- Ge dangling bond (backed by three O) after Br addition, near the GeO₂/Ge(001) interface, depth in a-GeO₂ = 3.6 Å, relative to interface 2: DFT-HSE06 (remark: one site in one model; the site was built around H, so may be tight; a lower structure may be missing; not checked against measurements) bromine binding energy referenced to the free atom for a Fermi level at the germanium valence band edge (positive when bound) 2.55 eV, binding energy relative to an isolated Br atom with the Fermi level at the Ge conduction band minimum (positive = bound) 2.53 eV
- initially bare tetragonal SrTiO3(001), SrO-ended, after replacing 2.5 O per nm² by 2 Br each, 1.21 nm² cell: r2SCAN+rVV10 (remark: a rebuilt layer, which a real surface needn't reach; from a provisional projection) pre-modification mean ICOHP of the back bonds to O that survive, at surface Sr that becomes bonded to 2 added Br -0.61 eV, back-bond strength as mean ICOHP after modification, intact Sr–O bonds of surface Sr bonded to 2 added Br -0.62 eV
- wurtzite GaN [P63mc], interstitial Pt, charge +1, spin 1/2, about C1 symmetry, nucleus: N with 3 Ga at 1.90 to 2.05 Å and 1 Pt at 1.97 Å, 1.97 Å from the atom with the most spin: DFT-HSE06 nitrogen-14 hyperfine interaction tensor eigenvalue closest to zero -2.40 MHz, principal component of A(¹⁴N) with the second-largest magnitude -2.81 MHz, largest-magnitude principal value of the ¹⁴N hyperfine tensor 34.5 MHz, core-polarization contribution to the ¹⁴N isotropic hyperfine coupling constant -12.4 MHz
- Al diffusion along the Σ13 (510)[001] symmetric tilt grain boundary in fcc Cu: DFT-r2SCAN (remark: this method missed its lab check) total activation energy for diffusion along [001] 0.73 eV, total activation energy for diffusion along [15̄0] 1.87 eV
- pristine α-Al₂O₃(0001), C atom (bonded to 3 H and C; C-C 1.52 Å; one of 8 alike) of intact adsorbed Ta(NtBu)(NEt2)3, adsorption density 0.73 nm⁻²: HSE06 ΔSCF on r2SCAN+rVV10 geometries (remark: not checked against measurements; partly dissociated, with a bond stretched by over 18%) core-level C 1s binding-energy shift (relative to C bonded to 3 H and C in gaseous Ta(NtBu)(NEt2)3, a mean over 8 such atoms) -0.18 eV
- interstitial C at the MoSi₂(110)/TaN(0001) coincidence interface (tetragonal MoSi₂, N-terminated WC-type TaN), one impurity atom per 0.71 nm², near-coincidence match of 4:9 surface cells, in-plane rotation 0.1°, misfit accommodated by straining TaN 2.8% and 2.5%: DFT-r2SCAN (remark: this method missed its lab check; an idealized interface, with no sites tried inside the TaN; the fracture surfaces are metastable; the host has moments that may be an artifact) Rice-Wang change in cleavage work per impurity atom (negative when embrittling), impurity left on the TaN side of the cleaved interface 0.73 eV, W_sep(segregated) − W_sep(clean) per unit area, solute on the TaN fracture surface 0.17 J m-2
- an adlayer of chd on Al/Ru-terminated RuAl(110), 1.77 nm² cell, chd: 1,3-cyclohexadiene: rev-vdW-DF2 Φ at 0.6 adsorbates per nm² 4.50 eV, q_Bader per adsorbate (average, 0.6 nm⁻²) -0.43 e, Φ at 1.1 adsorbates per nm² 4.20 eV, q_Bader per adsorbate (average, 1.1 nm⁻²) -0.47 e, Φ at 1.7 adsorbates per nm² 3.93 eV, q_Bader per adsorbate (average, 1.7 nm⁻²) -0.49 e
- otherwise uncovered (110) surface of InP, reaction H* + H* → H2(g) (recombinative desorption) at two top atoms that face each other across a trough (In-H and P-H), A = 1.47 nm² per surface cell: RPBE//r2SCAN+rVV10 (remark: not checked against measurements) reaction energy ΔE_r to the isolated products -0.31 eV, reaction energy to the adsorbed products, before desorption -0.26 eV, desorption energy E_des (gaseous product) -0.04 eV
- amorphous In-Ga-Zn oxide (In:Ga:Zn = 1:1:2), O atom (neighbours Zn at 1.89 Å (which has 4 O), Zn at 1.91 Å (4 O), In at 2.13 Å (6 O)), defect-free, quenched sample 8: HSE06 ΔSCF on r2SCAN geometries (remark: not checked against measurements; a learned potential made the glass) O 1s core-level shift (CLS) from the mean O binding energy in the pristine film -0.60 eV
- Nb(CH₃)₃Cl₂* → Nb(CH₂)(CH₃)₂Cl₂* + H* over Si-terminated NbSi₂(101̄2) in the presence of 6.5 CH₃ per nm², in-plane cell area 1.53 nm²: rev-vdW-DF2 (remark: this method missed its lab check on clean surfaces' barriers; the barrier may be far too high, as the path may not begin at the reactant's lowest pose; the saddle has no imaginary mode on a rigid slab; the surface itself rearranges; the layer rearranges into a higher form than its reference, and a lower one may exist; may include a further rebuilding of the surface) E_a,app (from the gas-phase reactant) 0.45 eV
- zinc-blende Si₀.₅Ge₀.₅ [F4̄3m, no. 216], substitutional silver on the silicon site, chemically ordered alloy, total spin moment of 2 μ_B in the -1 charge state and 1 μ_B in the -2 charge state: DD-r2SCAN (remark: the spin is unsure; the carrier changes its orbital on the way; from an extrapolated curve; such barriers missed their lab check, and real ones can be far lower) ΔE_b for electron capture, q = -1 (classical, from potential energy curves along the configuration coordinate) 0.09 eV, hole capture barrier E_b (classical, CCD, initial charge state q = -2) 1.72 eV
- the aqueous cleavage of the Si-H bond of Si(OH)-H on an edge of a ten-atom cage cut from silicon and capped with H, as on a (100) face (a cluster model of silicon) by OH⁻ with N(CH3)4⁺, 3 further explicit waters, etchant at 1 mol/L, its parts already together, associative path: ωB97M-V/C-PCM//B3LYP-D4 (remark: this method missed its lab check) activation free energy at 25 °C (largest rise from the reactants or any earlier minimum) 50.8 kJ/mol, base-10 logarithm of the per-bond Eyring rate in s⁻¹ at 25 °C and a pre-associated etchant concentration of 1 mol L⁻¹ 3.9
- amorphous In-Ga-Zn-O (In:Ga:Zn = 1:4:1), O atom (neighbours Ga at 1.83 Å (which has 4 O), Ga at 1.90 Å (5 O), Zn at 2.20 Å (5 O)), defect-free, quenched sample 4, rearranged to a lower-energy structure, broadened by 1 eV, energy axis aligned to the experimental ZnO peak: r2SCAN with half a core hole (remark: such values missed their lab check; a learned potential made the glass) O K-edge absorption onset at a cross section of 0.25 Mb 532.30 eV, O K-edge absorption centroid position in the 528–548 eV window 538.81 eV, oxygen K-edge absorption peak energy (1st of 2 peaks) 535.1 eV, O K-edge absorption peak energy (2nd of 2 peaks) 539.9 eV
- one Sr atom on free-standing monolayer 1H-WS2 with O in place of one S of the upper face, where it lands from above: r2SCAN+rVV10 Bader charge of Sr 1.30 e, nearest-neighbour Sr–O distance 2.30 Å, nearest-neighbour Sr–S distance 3.10 Å, nearest-neighbour Sr–W distance 3.67 Å
- vapor-phase exchange reaction [Ti(CH₃CH(CH₃)O)4] + Al(CH₃)₃ → [Ti(CH₃CH(CH₃)O)3(CH₃)] + [Al(CH₃CH(CH₃)O)(CH₃)₂]: collision-limit rate theory on r2SCAN-D4//ωB97X-D3(BJ) (remark: not checked against measurements; no saddle was found, and the real rate may be far lower; the pair may be trapped as a complex) log10 k_∞ at 100 °C (upper limit, k_∞ in cm³ molecule⁻¹ s⁻¹) -10.5, log10 k_∞ at 200 °C (upper limit, k_∞ in cm³ molecule⁻¹ s⁻¹) -10.1, log10 k_∞ at 300 °C (upper limit, k_∞ in cm³ molecule⁻¹ s⁻¹) -9.8, log10 k_∞ at 400 °C (upper limit, k_∞ in cm³ molecule⁻¹ s⁻¹) -9.7
- an interstitial O2 molecule in amorphous In-Zn oxide (In:Zn = 1:5), at a site beside a void where it rests at charge 0 as a triplet O2 molecule, with O bonded to Zn at 2.33 Å, Zn at 2.38 Å, Zn at 2.41 Å, and O bonded to Zn at 2.23 Å, Zn at 2.45 Å, Fermi level at the conduction band minimum, against O2 gas: HISS (remark: a learned potential made the glass; not checked against measurements, and a related check on crystals missed; without dispersion; one site in one model) defect formation energy, q = -1 0.70 eV, defect formation energy, q = -2 0.06 eV
- reaction Ir(CH2CHCHCH2)(Cp)* + O* → Ir(CH2CHCHCH2)* + cyclo[CH(O)CHCHCHCH]* on Ir(211) precovered with 7.7 O per nm², in-plane cell area 1.82 nm²: rev-vdW-DF2 (remark: this method missed its lab check on clean surfaces' barriers; the path's real top is probably higher; the clean surface's value is doubtful; the clean surface was searched harder than the layer; only an estimate, as no saddle converged; the clean surface's cell may differ in width; it binds differently on the clean surface) change in transition-state energy from the clean surface, with both energies relative to the gas 4.13 eV
- YAG (Y3Al5O12) [Ia-3d], Re on Al's site, on the 16a site with 6 O neighbours at a mean 1.92 Å: r2SCAN with HSE06 band edges (remark: such peaks were too low in GaN) luminescence peak if a centre of charge +2 captures an electron radiatively 3.09 eV
- 4H-SiC (P63mc) with Pb on 6.25% of the Si sites (3.0×10²¹ cm⁻³), periodic array of neutral dopants, site beside 4 C (hexagonal), at the undoped r2SCAN lattice, site symmetry 3m, no spin-orbit coupling: LAK on r2SCAN geometries (remark: not checked against measurements; another form is close in energy, and other methods may prefer it) CB velocity ratio (doped/undoped, corrected for zone folding, at the E_F expected for 1 e⁻ per dopant) 0.95, unfolded CB spectral weight at E_F assuming 1 e⁻ per dopant 87 %, site-projected CB weight on Pb (at the filling level for 1 electron/dopant) 3.4 %, pre-doping CB weight on the replaced atom at E_F for 1 e⁻ per dopant 4.7 %
- uncovered (111) face of palladium, C atom (bonded to 3 C and Ru) of intact adsorbed Ru(EtCp)2, adsorption density 0.95 nm⁻²: RPBE ΔSCF on r2SCAN+rVV10 geometries (remark: its lab check passed, but had no case like this; partly dissociated, with a bond stretched by over 18%) BE(C 1s) relative to the Fermi edge with single-line experimental calibration 284.59 eV
- an isolated pair of neutral Ta and Hg atoms, lowest electronic state found, relative to the separate atoms: scalar-relativistic LDA (remark: not checked against measurements) pair interaction energy at an interatomic distance of 1 Å 316.9 eV, pair interaction energy at an interatomic distance of 1.1 Å 198.6 eV
- the reaction SiH4* → SiH3* + H* on Mo(321) precovered with 5.4 Si per nm², 1.11 nm² cell: RPBE//rev-vdW-DF2 (remark: an adsorbed state may be short-lived) reverse activation energy relative to the separately adsorbed products 0.88 eV
- amorphous HfO2 with 6.7 OH per nm², surface Hf atom (bonded to 6 O, and to N of the adsorbate; 3.1 Å below the adsorbate-free surface's top heavy atom) beside the adsorbed product of the step O-H* + O-Hf(C5H5)(NMe2)2* → (O)2Hf(C5H5)(NMe2)* + HNMe2 (earlier: HfCp(NMe2)3 binds at O-H and loses NMe2 as HNMe2), coverage 0.84 per nm²: HSE06 ΔSCF on r2SCAN+rVV10 geometries (remark: its lab check passed, but had no case like this; one small patch, and a learned potential made the glass; the product may have lower forms; less sure for a transition metal in a compound) E_B(Hf 4f7/2) − E_B(substrate Hf 4f7/2) 0.46 eV
- Ga and Y co-doped wurtzite AlN (16.7% and 16.7% of cation sites, respectively), σ = 0, Al₃₂Ga₈Y₈N₄₈ SQS (one configuration), homogeneous P reversal, wurtzite → h-BN-like → inverted wurtzite: DFT (LDA) switched charge density along c divided by two (P_s) 121.6 μC/cm2